Simulation summary

Formula	Space group	System	Theory	Remark	Isotropic ¹⁴N hyperfine coupling a [MHz]	Axial ¹⁴N hyperfine coupling b (A∥ = a + 2b) [MHz]	Quadrupole coupling eQVzz/h of ¹⁴N [MHz]	Net spin on the atom (in its Voronoi cell) [electrons]
wurtzite AlN	P63mc	C on N's site next to Sc on Al's site, charge 0, spin 1/2, about C3v symmetry, nucleus: N with 4 Al at 1.88 to 1.90 Å, 3.16 Å from the atom with the most spin, mean of 6 alike	PBEsol on HSE06 geometries	-	-0.37	0.12	-0.28	0.000
hexagonal GaN	-	F(i)-In(Ga), charge 0, spin 1/2, about C1 symmetry, nucleus: N with 3 Ga at 1.90 to 1.99 Å and 1 F at 2.19 Å, with the most spin	DD-PBE0 on HSE06 geometries	this charge is never the stable one	30.4	39.5	4.10	0.827